First-principles data

According to HISS, Cd$_2$C (Fm-3m, No. 225) has an atomic volume of 16.1 Å³ per atom.
According to r2SCAN+D3(BJ), InAlS$_3$ (Cmc2$_1$, No. 36) has an atomic volume of 22.2 Å³ per atom.
At the r²SCAN level, InGaAlN$_3$ (P3m1, No. 156) (at 2.5 gigapascals) shows an atomic volume of 12.3 Å³ per atom.
According to PET-OMat-S (machine-learned potential), Sr$_3$CaMg$_6$Ga$_2$ (R3m, No. 160) has an atomic volume of 28.3 Å³ per atom.
At the HSE level, KGaGeS$_4$ (I-4, No. 82) shows an atomic volume of 26.3 Å³ per atom.
At the LDA level, ZrCu$_2$Si$_2$ (Fmmm, No. 69) shows an atomic volume of 13.8 Å³ per atom.
According to r²SCAN, K$_2$GaAlO$_4$ (P2/m, No. 10) has an atomic volume of 11.6 Å³ per atom.
According to r2SCAN+SOC, TlIn$_3$Br$_4$ (Cmmm, No. 65) has an atomic volume of 36.5 Å³ per atom.
According to GGA-PBEsol, MgSc$_2$O$_4$ (Cmce, No. 64) has an atomic volume of 11.4 Å³ per atom.
According to GGA-PBEsol, Ag$_2$PdS$_2$ (Cmc2$_1$, No. 36) has an atomic volume of 17.6 Å³ per atom.
According to HSE03+SOC, Al3BP3N (Pmm2) has an atomic volume of 15.5 Å³ per atom.
According to SevenNet-l3i5 (machine-learned potential), Co$_3$Si (Pm-3m, No. 221) (biaxially strained by +1.5% in the (111) plane) has an atomic volume of 10.8 Å³ per atom.
According to MACE-MPA-0 (machine-learned potential), SrBePH (P3m1, No. 156) has an atomic volume of 15.4 Å³ per atom.
According to rVV10, CdAt$_2$ (R-3m, No. 166) (at 1.5 gigapascals) has an atomic volume of 37.3 Å³ per atom.
At the r²SCAN level, Mg$_3$Te$_2$S (Cc, No. 9) (at 0.5 gigapascals) shows an atomic volume of 29.3 Å³ per atom.
At the HSE06+D3(BJ) level, HfZrTiSe$_6$ (P3m1, No. 156) shows an atomic volume of 22.6 Å³ per atom.
According to r²SCAN, Cd$_5$HgS$_4$Se$_2$ (P-3m1, No. 164) has an atomic volume of 21.3 Å³ per atom.
According to LC-ωPBE, LaCu$_2$BiO$_2$S$_2$ (P4mm, No. 99) has an atomic volume of 16.2 Å³ per atom.
At the PBEsol+D3(BJ)+SOC level, BaMgPH (P6$_3$mc, No. 186) (biaxially strained by -1% in the (0001) plane) shows an atomic volume of 21.3 Å³ per atom.
At the r2SCAN+D3(BJ)-ATM level, Fr$_2$PBr$_5$ (I4mm, No. 107) shows an atomic volume of 39.9 Å³ per atom.
At the HISS level, CaRuIrAs2 (I-4m2) shows an atomic volume of 18.5 Å³ per atom.
At the r²SCAN level, BaAuGaSn$_2$ (I4mm, No. 107) shows an atomic volume of 26.3 Å³ per atom.
According to GGA-PBEsol, Li$_3$RhO$_4$ (Cmmm, No. 65) (biaxially strained by -2% in the (010) plane) has an atomic volume of 8.5 Å³ per atom.
At the HSE12 level, RbNa$_2$Sc$_3$S$_6$ (Cm, No. 8) shows an atomic volume of 22.0 Å³ per atom.
At the PET-OMAD-S (machine-learned potential) level, Ti$_2$AlC MAX phase shows an atomic volume of 13.6 Å³ per atom.
According to r²SCAN, K$_2$SnCd$_2$Te$_4$ (C2/m, No. 12) has an atomic volume of 35.3 Å³ per atom.
According to GGA-PBEsol, Hg$_4$MgSe$_4$Te (Imm2, No. 44) has an atomic volume of 29.5 Å³ per atom.
According to r²SCAN, Sr3CaF8 (I4/mmm) has an atomic volume of 15.5 Å³ per atom.
According to MS1, Ta$_4$Pt (Fmmm, No. 69) has an atomic volume of 17.0 Å³ per atom.
According to LDA, Cs$_4$Cd$_2$SnSi (Amm2, No. 38) has an atomic volume of 39.5 Å³ per atom.
At the r²SCAN level, monoclinic AuRb3KICl2 (Pm) shows an atomic volume of 39.7 Å³ per atom.
According to r²SCAN, FrBrCl (C2/m, No. 12) (at 1 gigapascals) has an atomic volume of 40.4 Å³ per atom.